Simulation summary

NbMoTi6 in P4/mmm was studied in MACE-MPA-0 (machine-learned potential), where its formation energy from the elements equals 0.1 eV/atom.
SSe$_{2}$TeZn$_{4}$ in #1 was studied in PBEsol, where its formation energy from the elements equals -0.6 eV/atom.